Compound; Space group; Functional; Result
LaRhS3; Pnma; r2SCAN; "mean atoms-in-molecules (AIM) basin volume for La 19.6 Å^3; mean atoms-in-molecules (AIM) basin volume for Rh 14.3 Å^3; mean atoms-in-molecules (AIM) basin volume for S 21.3 Å^3"
ZrCuAl; Imm2; r2SCAN; atomic volume 17 Å³ per atom
TlTbTe2; R-3m; r2SCAN+rVV10; "principal component of the electric field gradient at the thallium site -3.12 ×10²¹ V/m²; (V_xx − V_yy)/V_zz at the Tl site 0.00; principal component of the electric field gradient at the tellurium site 3.46 ×10²¹ V/m²; (V_xx − V_yy)/V_zz at the Te site 0.00"
Ca6ZnGa5; Cmmm; r2SCAN; "unscreened Drude plasma energy 5.60 eV; minimum Drude plasma frequency over polarization directions 4.94 eV; lowest bulk plasmon energy 11.43 eV; plasmonic quality factor −ε_1/ε_2 at 633 nm 0.84; opaque-surface solar absorptance α_sol 31 %; visible transmittance T_vis at a film thickness of 10 nm 39 %"